Simulation summary

formula	symmetry	case	functional	remark	result
Cd2MgS3	Cmc2_1, orthorhombic	-	r2SCAN+rVV10	-	average volume per atom 24.1 Å3/atom
Al2Au2Tb(103) slab	P4/nmm, tetragonal	-	DFT (r2SCAN)	-	surface energy γ 1.30 J m⁻²
Fe3Co4Ge	P4/nmm	-	DFT (r2SCAN)	-	mean energy for a set of vacant lattice sites 0.87 eV
ReTe2	P-1, triclinic	-	HSE06+D3	-	calculated band gap Eg 0.38 eV
AgAl3P2Te2(001) slab	P-4m2, tetragonal	-	HSE06, as a correction to r2SCAN+rVV10	-	IP_HSE06 4.32 eV; HSE06 electron affinity 3.10 eV
Cu2In2S5Zn	Cm, monoclinic	-	hybrid DFT (HSE06)	-	calculated smallest valence-to-conduction band separation at the same k-point 1.19 eV; mass density 4.55 g/cm3; ΔE vs. competing phases 12 meV/atom
ClK3O	Pnma, orthorhombic	-	r2SCAN+rVV10	-	mass density 2.14 g/cm3; ΔE vs. competing phases 23 meV/atom; atomization energy per atom 3.01 eV atom⁻¹
Hf4GaN2	P63/mmc	(10-13) surface	DFT (r2SCAN)	-	vacuum work function 3.94 eV
P4S6	P2_1/c, monoclinic	point defect Cl_{S}	the study of a defect in HSE06 (with r2SCAN+rVV10's lattice and size correction)	-	defect acceptor ionization energy EA − EV calculated with HSE06 1.47 eV; HSE06 energy separation between the deepest defect level and the nearest band edge 1.47 eV; EC − ED of the dopant (HSE06) 1.60 eV
K2O3Ti	Cmcm, orthorhombic	gap: HSE06, wavelength: 589, thickness: 500	r2SCAN with independent particles and HSE06's gap, where absorption reaches 1 per μm	-	absorption onset (α = 1 μm⁻¹) 5.23 eV
La4P2I3	P-3m1	-	r2SCAN+rVV10	-	average volume per atom 33.3 Å3/atom
Co2Ir	P-3m1, trigonal	-	DFT (r2SCAN)	-	magnetic moment per atom 0.00 μB per atom
Dy3Y2S7	C2/m	-	DFT (r2SCAN)	-	average volume per atom 22.8 Å3/atom
NdBi2O4I	P4/mmm	-	DFT (r2SCAN)	4f moments left out	magnetic moment per atom 0.00 μB per atom
MgNiAl4	Pmma	-	DFT (r2SCAN)	-	formation energy per atom -0.28 eV atom⁻¹
layered perovskite Nb2O7Sr2(010) slab	Cmc2_1, orthorhombic	-	DFT (r2SCAN)	-	E_ads(H2O) on a metal or metalloid ion -0.68 eV; E_ads(CO) on a metal or metalloid ion -0.24 eV; cation-site adsorption energy of CO relative to that of H2O 0.44 eV